Task: estimate the PBE result for a sulfur-on-carbon substitution in Hf$_{2}$CSn MAX phase (substituted fraction x = 1/8) (remark: doubtful).
Answer: density of states N(E) averaged over approximately E$_{F}$ ± 0.4 eV 0.322 states/eV per atom

Q: What does PBEsol give for a chlorine-on-oxygen substitution (site 6 of 6) in trigonal CaZnO$_{2}$ in P3m1, #156 (Cl doping level: 16.7%)?
A: The length of lattice vector a is 3.578 Å, the cell parameter along the c axis is 17.68 Å, the average nearest-neighbor distance at the 4-coordinate dopant site is 2.559 Å and the change in average atomic volume is 13.54 %.